Within PBEsol, a neutral missing tellurium atom in monoclinic ordered GeS0.5Te0.5 in Pm, no. 6 (32-atom host supercell) (remark: doubtful: the k-points may have missed a band edge, or a crossing of bands) is found to have a theoretical highest occupied to lowest unoccupied eigenvalue gap of 0.186 eV.
trigonal SnSi2CGe2 in P3m1, no. 156 was studied in r2SCAN, where its lattice parameter along the a axis equals 3.800 Å and its length of lattice vector c equals 9.339 Å.
A (010)-oriented surface of monoclinic TiPdSi2 in P2_1/m, no. 11 (5.3 Å thin film) was studied in PBE, where its mean nearest-neighbour distance equals 2.444 Å, its z_max − z_min of the slab's atomic positions equals 4.105 Å and its shortest interatomic distance equals 2.359 Å.
Within LDA, the (11-20) surface of CoAl3 in R-3m (4.2 Å film) is found to have a DOS near E_F (about ±0.2 eV) of 0.967 states/eV per atom, a spin polarization P close to the Fermi level of -37.84 % and a maximum spin magnetic moment on a single atom of 1.319 Bohr magnetons.
monoclinic Au2PTe3I2 in Pm, no. 6 was studied in optB88-vdW (remark: doubtful: the cell and its end members may not have kept one structure), where its alloy formation enthalpy from the Pmma parent compounds AuTe2I and AuP2I equals 7.630 meV per atom.
A sheet of ZrSnS4 in P2/m (4 layers) was studied in r2SCAN, where its VBM depth below vacuum equals 6.8 eV.
Within PBE, orthorhombic Fe5Co2 in Fmmm, no. 69 (+1.2% biaxial strain in the (001) plane ({110} of the parent cubic lattice)) is found to have a DOS near E_F (about ±0.4 eV) of 0.915 states/eV per atom, a spin polarization P close to the Fermi level of -24.05 % and a maximum spin magnetic moment on a single atom of 2.666 Bohr magnetons.
Within LDA, a (110)-oriented surface of B2 TiRu (10.8 Å thin film) is found to have a work function Φ of 4.7 eV.